First-principles data

Task: estimate the r²SCAN result for the rhodium beryllium silicide Rh40Be19Si21 (P4/mmm, tetragonal).
Answer: occupied Rh d-band center -4.05 eV